Calculated properties

compound & symmetry & theory & result \\
\hline
zircon LuVO$_4$ & - & DFT-r2SCAN & calculated Kane energy of the transition across the least direct gap 0.00 eV \\
Cs$_2$TlBiBr$_6$ & Fm$\bar{3}$m & r2SCAN+rVV10 & net magnetic moment 0.0 μB/atom \\
PrPdCd$_4$ & P$\bar{6}$m2 & DFT-r2SCAN & formation energy -0.4 eV/atom \\
RbSnBr$_3$ & R3c & r2SCAN+rVV10 & formation energy -1.3 eV/atom \\